[r2SCAN+rVV10] BaSrCa2Te4 (P2/m, monoclinic): nearest-neighbour bond length d(Ca–Te) = 3.19 Å, nearest-neighbour bond length d(Sr–Te) = 3.36 Å, nearest-neighbour bond length d(Ba–Te) = 3.41 Å
[DFT (r2SCAN)] TaV2N (C2/m, monoclinic): mean imaginary dielectric constant ε₂ due to interband transitions at wavelengths of 800 to 2500 nm = 41
[r2SCAN+U] MgFeTi4O10 (Amm2, orthorhombic): average electron effective mass = 2.90 m_e
[hybrid DFT (HSE06)] Sr6Ir5O15 (R32, rhombohedral): computed minimum direct band gap = 1.47 eV
[DFT (r2SCAN)] Bi14MoO24 (P1, triclinic): ΔE_hull = 0.0 meV atom⁻¹, E_coh per atom = 4.11 eV per atom, theoretical density = 8.50 g/cm³, ΔHf (incl. SOC) = -1.234 eV per atom
[DFT (r2SCAN)] ScMgIrSn (F-43m, cubic): mean Bader atomic volume of scandium = 11.2 Å³, mean Bader atomic volume of magnesium = 5.8 Å³, mean Bader atomic volume of iridium = 29.6 Å³, mean Bader atomic volume of tin = 24.0 Å³
[DFT (r2SCAN)] Fe4Pt (I4/m, tetragonal): m(Fe) = 2.96 Bohr magnetons, m(Pt) = 0.55 Bohr magnetons
[DFT (r2SCAN)] SrBiGaO5 (C2/c, monoclinic): effective mass of electrons along the crystallographic b axis = 0.38 m_e, electron effective mass at 10° from the normal to the bc plane = 0.39 m_e, electron effective mass at 10° from the c axis = 0.43 m_e